Simulation summary

r2SCAN+D3(BJ)-ATM run on Al1 Ir2 Zn1 (P4/mmm), neutral Ir-site vacancy, 32-atom cell finished: density of states within about 0.4 eV of the Fermi level = 0.317 states/eV per atom